The etch step Cl2(g) → Cl (on a further Si) + Cl (on a further Si), with the surface's Si-Si and Si-Si parted, and Si-H formed (the first reaction of Cl2 near the Si-Si back bond of (*Si)2SiCl2; once the site has reacted with 1 HCl) on Si(111) capped by a monolayer of H, one on each topmost Si (surface area of 1.15 nm² per cell) was studied in RPBE//r2SCAN+rVV10 (remark: not checked against measurements), where its adsorption energy before reaction (negative if bound) equals 0.21 eV and its reaction energy (from the separated reactants to the product) equals -0.25 eV.